{"compound": "reduced-density amorphous InGaZnO4 (ρ = 5.53 g cm⁻³)", "system": "Ga atom (bonded to 4 O; 3.51 Å from the defect) at an O vacancy holding one H (charge -1; as H on metal; the missing O was bonded to 4 In; nearest metals In at 1.9 Å, In at 2.0 Å, In at 2.5 Å, In at 2.7 Å and Ga at 3.6 Å)", "method": "HSE06 on r2SCAN geometries", "remark": "such values missed their lab check; a learned potential made the glass; metals trap two of the electrons, and in HSE06 such forms are almost never as stable as charge +1; includes a lasting rearrangement of the glass", "C_Q(⁷¹Ga) [MHz]": -12.4}